DFT results

α-cristobalite SiO2(101) terminated by 4.9 non-geminal single silanol groups per nm², reaction Zn-O-H* + Hf(NMe2)4 → Zn-O-Hf(NMe2)3* + HNMe2 (next cycle's ligand exchange; following O-H* + ZnMe2 → O-ZnMe* + CH4 and then O-ZnMe* + H2O → O-Zn(OH)* + CH4; the grafted Zn is bonded to one O and one OH of the surface), 1.63 nm² cell; transition-state theory on r2SCAN+rVV10 (remark: this method missed its lab check on barriers; a barrierless path may exist; a lower path may exist; the products lie above the transition state); common logarithm of the rate constant in s⁻¹ for the adsorbed reactant to cross the barrier at 100 °C 8.2; common logarithm of the rate constant in s⁻¹ for the adsorbed reactant to cross the barrier at 200 °C 9.2; common logarithm of the rate constant in s⁻¹ for the adsorbed reactant to cross the barrier at 300 °C 9.9; common logarithm of the rate constant in s⁻¹ for the adsorbed reactant to cross the barrier at 400 °C 10.4
clean 2×1 surface of pseudomorphic Si0.5Ge0.5(001) with the Si in-plane lattice parameter (in-plane strain −2.0%), reaction SiH2Cl2(g) → SiHCl2* + H* (dissociative adsorption) at the two atoms of one dimer (bare Ge and bare Ge), 2.36 nm² cell; transition-state theory on HSE06-D3(BJ)//r2SCAN+rVV10 (remark: r2SCAN+rVV10 missed its lab check on barriers; one random arrangement of the alloy); common logarithm of the rate constant in s⁻¹ for the adsorbed reactant to cross the barrier at 800 °C 9.1; common logarithm of the rate constant in s⁻¹ for the adsorbed reactant to cross the barrier at 1000 °C 9.5
clean Si(001)-(2×1) apart from the reaction site, reaction SnH2* → Sn* + H2(g) (elimination from an adsorbed fragment; the group's H leaves with one of its own H atoms) bridging neighbouring atoms of two dimers in one row (Si and Si), 2.36 nm² cell; transition-state theory on r2SCAN+rVV10 (remark: not checked against measurements; a state with two lone dangling bonds may have a lower, spin-polarized form); log10(k/s⁻¹) at 400 °C 1.4; log10(k/s⁻¹) at 600 °C 4.3; log10(k/s⁻¹) at 800 °C 6.1; log10(k/s⁻¹) at 1000 °C 7.3